Calculated properties

The etch step (*CH2)(*O)2SiF + HF(g) + NH3(g) → (*CH2)(*O)SiF2 + *OH + NH3(g) (HF breaking the Si-O back bond, with NH3 as the proton's relay; CH2 in place of one of the site's O neighbours) on α-cristobalite SiO2 cut along the (101) plane and hydroxylated to 4.9 Q³ Si–OH groups per nm² (1.63 nm² cell) was studied in rev-vdW-DF2//r2SCAN+rVV10 (remark: not checked against measurements; a proton is already shared or passed in the adsorbed state), where its energy change on co-adsorbing the two unreacted molecules (negative means bound) equals -1.79 eV. The etch step (*N)2(*NH)Si(OH) + HF(g) + H2O(g) → (*N)(*NH)SiF(OH) + *NH + H2O(g) (HF breaking the Si-N back bond (to *N), with H2O as the proton's relay) on β-Si3N4(0001) with 6.0 OH and 6.0 NH per nm² (1.50 nm² cell) was studied in HSE06-D3(BJ)//r2SCAN+rVV10 with a ωB97M-V cluster correction (remark: not checked against measurements; the surface is metastable, as it has a lower form), where its energy change on co-adsorbing the two unreacted molecules (negative means bound) equals -1.14 eV, its relative energy of the separated products (separated reactants = 0) equals -0.02 eV and its reaction energy ΔE_r (free reactants to adsorbed products, desorption excluded) equals -0.52 eV. The etch step (*NH)2(*O)SiF + HF(g) + H2O(g) → (*NH)(*O)SiF2 + *NH2 + H2O(g) (HF breaking the Si-N back bond, with H2O as the proton's relay) on amorphous Si2N2O with 1.7 NH2, 3.4 OH and 3.4 NH per nm² (at the Si that starts bonded to F at 1.59, O at 1.64, N at 1.69 and N at 1.71 Å, whose 1.71 Å bond breaks, 1.18 nm² cell) was studied in RPBE//r2SCAN+rVV10 (remark: not checked against measurements; a proton is already shared or passed in the adsorbed state; one patch of a glass that a learned potential made; one site of one small amorphous model; the surface is metastable, as it has a lower form), where its energy change on co-adsorbing the two unreacted molecules (negative means bound) equals -0.78 eV. Within rev-vdW-DF2//r2SCAN+rVV10, the etch step *Ga + *AsH + HCl(g) + H2O(g) → *Ga-Cl + *AsH-H + H2O(g) (HCl splitting its H-Cl bond over Ga and AsH, with H2O as the proton's relay) on (110) surface of GaAs capped with one OH on each top-layer Ga and one H on each top-layer As (1.35 nm² cell) (remark: not checked against measurements; the surface is metastable, as it has a lower form) is found to have a total co-adsorption energy of the two molecules in the initial state, negative for binding of -1.10 eV and a ΔE_r from isolated reactants to desorbed products of -0.01 eV. Within rev-vdW-DF2//r2SCAN+rVV10, the etch step (*Ge)2(*GeBr)GeBr + H2O(g) + H2O(g) → (*Ge)2(*GeBr)Ge(OH) + HBr(g) + H2O(g) (H2O replacing Br, with a second H2O as the proton's relay) on germanium (100) surface in the 2×1 reconstruction with one bromine atom at each end of every dimer (1.28 nm² cell) (remark: not checked against measurements) is found to have an energy change on co-adsorbing the two unreacted molecules (negative means bound) of -0.89 eV, a relative energy of the separated products (separated reactants = 0) of 0.74 eV, a reaction energy ΔE_r (free reactants to adsorbed products, desorption excluded) of 0.01 eV and an energy required to desorb both gaseous products of 0.74 eV. Within rev-vdW-DF2//r2SCAN+rVV10, the etch step (*Si)(*SiH)2SiH + H2O(g) + NH3(g) → (*Si)(*SiH)2Si(OH) + H2(g) + NH3(g) (H2O replacing H, with NH3 as the proton's relay) on H-terminated Si(110) (one H per surface Si atom) (1.25 nm² cell) (remark: not checked against measurements) is found to have an energy change on co-adsorbing the two unreacted molecules (negative means bound) of -0.58 eV, a relative energy of the separated products (separated reactants = 0) of -0.61 eV, a reaction energy ΔE_r (free reactants to adsorbed products, desorption excluded) of -0.71 eV and an energy required to desorb both gaseous products of 0.10 eV.